Simulation summary

r2SCAN+rVV10 gives the band of the Si-O stretch of OH bonded to Si (mixed with the motion of the slab's own bonds; bend of OH bonded to Si; the lower in wavenumber of 2 such; 2 modes per cell) at the reacting site after the step Mg-O-H* + HfCl4 → Mg-O-HfCl3* + HCl (earlier: MgCp2 binds at O-H and loses Cp as CpH, then H2O replaces the grafted group's Cp with OH, releasing CpH) on Q³ α-cristobalite SiO2(101) surface (4.9 SiOH nm⁻²) (1.6 nm² supercell) (remark: such values missed their lab check in r2SCAN+rVV10; the product may have lower forms) an intensity-weighted mean harmonic frequency of 927 cm-1 and an ω_harm (D in place of H) of 923 cm-1.

DFT (r2SCAN) gives substitutional beryllium on the gallium site in α-GaN (charge -1, C3v symmetry, local vibrational mode: the highest of 2, 2-fold degenerate, in a phonon gap) (remark: its lab check passed, but had no case like this) a harmonic wavenumber ν̃ of 477 cm-1.

HSE06 at r2SCAN's lattice predicts that a complex of an arsenic vacancy and hydrogen in an interstitial position in cubic GaAs (charge +2, C3v symmetry, local vibrational mode: the 2nd highest of 2, a bend or wag of H across its bond to Ga, 2-fold degenerate) has a harmonic frequency calculated in the 64-atom host supercell with one k-point of 509 cm-1.

HSE06 at r2SCAN's lattice gives a complex of substitutional boron on the silicon site and substitutional lanthanum on the hafnium site in zircon-type HfSiO4 (charge 0, Cs symmetry, local vibrational mode: the 2nd highest of 3) (remark: its lab check passed, but had no case like this; may lie within the host's longitudinal optical band) a harmonic wavenumber ν̃ of 1185 cm-1.

DFT-PBEsol gives the band of the symmetric C-H stretch of CH2 bonded to C and Zn (one mode per cell) at the reacting site before the step ZnEt* → Zn* + Et* (earlier: ZnEt2 dissociates at its bond to Et) on pristine Ru(0001) slab (1.0 nm² supercell) (remark: such values missed their lab check in r2SCAN+rVV10) a band position (harmonic approximation) of 2946 cm-1.

DFT-PBEsol gives the band of the symmetric C-H stretch of CH3 bonded to Ir (one mode per cell) at the reacting site after the step SiMe3* → SiMe2* + Me* (earlier: SiMe3(NMe2) dissociates at its bond to NMe2) on pristine Ir(111) slab (1.0 nm² supercell) (remark: such values missed their lab check in r2SCAN+rVV10; the product may have lower forms) a band position (harmonic approximation) of 2923 cm-1.

HSE06 at r2SCAN's lattice gives a complex of substitutional carbon on the oxygen site and an oxygen vacancy in HfO2 (Pca21, orthorhombic) (charge +3, at a 3-fold site of O and a 4-fold site of O, C1 symmetry, local vibrational mode: the only one, mainly a stretch of O-C) (remark: its lab check passed, but had no case like this) a harmonic wavenumber ν̃ of 1093 cm-1.

DFT-PBEsol gives the band of the wag of NH2 bonded to Hf and Si (the lower in wavenumber of 2 such; one mode per cell) at the reacting site after the step N-H* + N-HfCl3* → (N)2HfCl2* + HCl (earlier: HfCl4 binds at N-H and loses Cl as HCl) on β-Si3N4(0001) with 6.0 NH2 and 6.0 NH per nm² (1.5 nm² cell) (remark: such values missed their lab check in r2SCAN+rVV10; another conformer than in r2SCAN+rVV10; the product may have lower forms; less sure, as it couples to atoms that were held) a band position (harmonic approximation) of 742 cm-1.

r2SCAN+rVV10 predicts that a gain peak (mostly the O-H stretch of hydrogen-bonded OH bonded to Si) in the infrared difference spectrum (after less before, reacting groups only, field normal to the surface, 20 cm-1 line width) of the step O-SiH3* + H2O → O-SiH2(OH)* + H2 (earlier: SiH3(NiPr2) binds at O-H and loses NiPr2 as HNiPr2) on amorphous InGaZnO4 with 6.9 OH per nm² (1.2 nm² cell) (remark: such values missed their lab check in r2SCAN+rVV10; one small patch, and a learned potential made the glass; the product may have lower forms) has a band position (harmonic approximation) of 3064 cm-1.

PBEsol at r2SCAN's lattice gives a complex of hydrogen in an interstitial position and hydrogen in an interstitial position in zinc-blende CdTe (F-43m, cubic) (charge 0, D2d symmetry, local vibrational mode: the 2nd highest of 5, mainly a rattling of the whole H2 molecule, 2-fold degenerate) a harmonic frequency calculated in the 64-atom host supercell with one k-point of 452 cm-1.

DFT-PBEsol predicts that the band of the bend of OH bonded to Mo and Si (the lower in wavenumber of 2 such; one mode per cell) at the reacting site after the step O-H* + MoO2Cl2 → O-MoO2Cl* + HCl on 4H-SiC(0001), with one OH on each top Si atom (1.0 nm² cell) (remark: an idealized termination; the product may have lower forms) has a band position (harmonic approximation) of 1003 cm-1.

DFT (r2SCAN) gives Ga on Sn's site next to N on O's site in rutile SnO2 (P42/mnm) (charge +4, C1 symmetry, local vibrational mode: the highest of 4 found about its light atoms) (remark: its lab check passed, but had no case like this) a harmonic wavenumber ν̃ of 1273 cm-1, a localised-mode wavenumber in the harmonic approximation for ¹⁵N rather than ¹⁴N on the defect's N site of 1251 cm-1 and a harmonic vibrational frequency with ¹⁸O substituted for ¹⁶O at an O site 1.26 Å from the defect N atom of 1251 cm-1.

RPBE predicts that a complex of substitutional chlorine on the selenium site and substitutional molybdenum on the tungsten site in 2H-WSe2 (2H polytype, at the measured lattice, charge +1, Cs symmetry, local vibrational mode: the only one) has a harmonic wavenumber ν̃ of 324 cm-1.

r2SCAN+rVV10 predicts that a loss peak (mostly the O-H stretch of weakly hydrogen-bonded OH bonded to two Al) in the infrared difference spectrum (after less before, reacting groups only, field normal to the surface, 20 cm-1 line width) of the step O-SiMe3* + TiCl4 → O-TiCl3* + SiMe3Cl (earlier: SiMe3(NMe2) binds at O-H and loses NMe2 as HNMe2) on (0001)-oriented α-Al2O3 with a hydroxylated surface (15.3 bridging OH sites/nm²) (1.4 nm² supercell) (remark: such values missed their lab check in r2SCAN+rVV10; the product may have lower forms) has a band position (harmonic approximation) of 3889 cm-1.

PBEsol at r2SCAN's lattice predicts that a complex of substitutional nitrogen on the oxygen site and hydrogen in an interstitial position in rhombohedral perovskite LaAlO3 (charge 0, C1 symmetry, local vibrational mode: the 2nd highest of 2, a bend or wag of H across its bond to N) has a harmonic wavenumber ν̃ of 1019 cm-1.

DFT (r2SCAN) gives a complex of substitutional titanium on the hafnium site and hydrogen in an interstitial position in HfZrO4 (Pc, monoclinic) (polar orthorhombic phase, Hf and Zr in alternate (001) planes, charge -3, C1 symmetry, local vibrational mode: the 3rd highest of 3) a harmonic wavenumber ν̃ of 1071 cm-1.

rev-vdW-DF2 gives the band of the symmetric Mo-C stretch of CH3 bonded to three Mo (one mode per cell) at the reacting site after the step OMe* → O* + CH3* (earlier: OMe is adsorbed alone) on pristine Mo(110) slab (1.1 nm² supercell) (remark: such values missed their lab check in r2SCAN+rVV10; the product may have lower forms) a band position (harmonic approximation) of 405 cm-1.

DFT (r2SCAN) gives a complex of substitutional fluorine on the oxygen site and hydrogen in an interstitial position in α-SnO (charge 0, C2 but nearly C2v symmetry, local vibrational mode: the 3rd highest of 3) a harmonic wavenumber ν̃ of 632 cm-1.

HSE06-D3(BJ) gives the band of the Al-N stretch of N bonded to Al and two C (one mode per cell) at the reacting site after the step Hf(NMe2)4 → Hf(NMe2)3* + NMe2* on bare AlN(10-10) surface with no adsorbates (0.9 nm² supercell) (remark: the product may have lower forms; less sure, as it couples to atoms that were held) a band position (harmonic approximation) of 610 cm-1.

rev-vdW-DF2 predicts that the band of the Co-C stretch of C bonded to Co, O and three Rh (mixed with the skeletal bend at Rh bonded to C, O and 9 Rh; the lower in wavenumber of 2 such; one mode per cell) at the reacting site after the step CoCp(CO)2 → Co(C5H5)(CO)* + CO* on pristine Rh(111) slab (1.0 nm² supercell) (remark: such values missed their lab check in r2SCAN+rVV10; the product may have lower forms) has a band position (harmonic approximation) of 452 cm-1.

rev-vdW-DF2 gives the band of the rock of CH3 bonded to N (the 2nd highest in wavenumber of 3 such; 4 modes per cell) at the reacting site after the step Hf(NMe2)4 → Hf(NMe2)3* + NMe2* on clean Ge(100)-p(2×2) with buckled dimers (1.3 nm² supercell) (remark: the product may have lower forms) an intensity-weighted mean harmonic frequency of 1113 cm-1.

r2SCAN+rVV10 predicts that the band of the antisymmetric C-H stretch of CH2 bonded to two C (one mode per cell) at the reacting site after the step Si-H* + Ru(EtCp)(dmpd) → Si-Ru(EtCp)* + Hdmpd (dmpd = 2,4-dimethylpentadienyl) on Si(100)-(2×1), with one H on each dimer atom (1.2 nm² cell) (remark: the product may have lower forms) has a band position (harmonic approximation) of 3022 cm-1, a ν_anh (Morse estimate) of 2888 cm-1 and an ω_harm (D in place of H) of 2236 cm-1.

r2SCAN+rVV10 gives the band of the antisymmetric deformation of CH3 bonded to N (3 modes per cell) at the reacting site after the step SiMe3(NMe2) → SiMe3* + NMe2* on bare InP(110) surface with no adsorbates (1.5 nm² supercell) (remark: the product may have lower forms) an intensity-weighted mean harmonic frequency of 1487 cm-1 and an ω_harm (D in place of H) of 1072 cm-1.

HSE06 at r2SCAN's lattice predicts that a complex of substitutional silicon on the yttrium site and an oxygen vacancy in C-type Y2O3 (charge +2, C1 symmetry, local vibrational mode: the highest of 4) (remark: its lab check passed, but had no case like this) has a harmonic wavenumber ν̃ of 799 cm-1.

DFT-PBEsol predicts that a complex of substitutional nitrogen on the sulfur site and a sulfur vacancy in 2H-WS2 (P63/mmc, hexagonal) (2H polytype, at the measured lattice, charge -1, C1 symmetry, local vibrational mode: the 2nd highest of 4) has a harmonic wavenumber ν̃ of 602 cm-1.